Sc2In4O9 (P-3c1), interstitial O by r2SCAN with HSE06 band edges → full width at half maximum of the emission band at 300 K for hole capture at charge -2 0.61 eV
antiperovskite Sr3GeO (Pnma), B substitutional on Ge by r2SCAN+rVV10 with HSE06 band edges → 0–0 transition energy for electron capture starting from charge state 0 0.41 eV, structural relaxation energy after a defect of charge 0 captures an electron 0.20 eV, avg. phonon energy (e⁻ capture at q = 0) 25 meV, Huang–Rhys factor (lower bound) for electron capture in the 0 charge state 8.0, classical barrier for nonradiative electron capture in the 0 charge state 0.05 eV
ScPdZn(130) (Cmcm), outermost layer Pd, subsurface Sc by r2SCAN → outward displacement of the outermost Pd atoms relative to the slab centre -0.22 Å
A15 trichromium silicide, neutral vacant Si site, under silicon-rich conditions by r2SCAN → unrelaxed defect formation energy 4.24 eV, change in net magnetic moment 0.0 μB